Simulation summary

GeHfO3 (I4/m, tetragonal) | PBEsol | a: 12.66 Å | lattice parameter c: 3.844 Å | crystal density: 6.451 g/cc | mean distance to the closest neighbouring atom: 1.913 Å
WSeTe (P-3m1), -1% biaxial strain in the (0001) plane | SevenNet-0+D3(BJ) (machine-learned potential) | lowest zone-centre optic mode frequency (negative when imaginary): 16.95 cm^-1
Bi3Te2Se (P3m1, trigonal), under biaxial strain of -2.4% in the (0001) plane | GFN1-xTB (tight binding) | volume: 29.1 A^3/atom
Ge8SSe4Te3 (Pm, monoclinic) | r2SCAN+rVV10 | volume: 25.2 A^3/atom